| Compound | Space group | Functional | Exothermicity of the reaction with Mg(s) [eV per Mg atom] | First-stage gravimetric Mg uptake capacity [%] |
|---|---|---|---|---|
| AlFeSc | #38 | r2SCAN meta-GGA | 0.00 | 0.0 |